Computed values

Task: estimate the r2SCAN meta-GGA result for HfNbSi (P3m1) (fixed HfMoSi cell).
Answer: computed E$_{g}$ 0.00 eV

Task: estimate the HSE06 hybrid DFT result for B1 KF.
Answer: computed E$_{g}$ 8.36 eV
In the lab, it shows a band gap of 10.8 eV (rock salt, mostly low-temperature values).

Task: estimate the PBE+D3(BJ) result for moissanite-6H (SiC).
Answer: computed E$_{g}$ 2.01 eV
Experiment gives it a band gap of 3.0 eV (6H, indirect).

Q: What does r2SCAN meta-GGA give for wurtzite GaN (P63mc) (-1.6% biaxial strain in the (11-20) plane)?
A: The computed E$_{g}$ is 2.45 eV.
When unstrained GaN (wurtzite, P63mc) is measured, the band gap is 3.4 eV (at Γ).

Task: estimate the r2SCANh result for Zn2SSe (P-4m2) (-3% biaxial strain in the (001) plane).
Answer: computed E$_{g}$ 2.89 eV

Task: estimate the HSE06@PBE result for 2H-SnS2 (P-3m1) (+1.5% biaxial strain in the (0001) plane, other dimensions held).
Answer: computed E$_{g}$ 1.95 eV
As measured, SnS2 (P-3m1) has a band gap of 2.2 eV (n-type).

Q: What does B3LYP give for half-Heusler LiCdP?
A: The computed E$_{g}$ is 1.78 eV.
When it is measured, the band gap is 1.3 eV (half-Heusler).

Task: estimate the r2SCAN meta-GGA result for K (Im-3m) (+2% uniaxial deformation along [110], cell otherwise fixed).
Answer: computed E$_{g}$ 0.00 eV
When unstrained K (bcc, Im-3m) is measured, the band gap is 0 eV (a metal, no gap).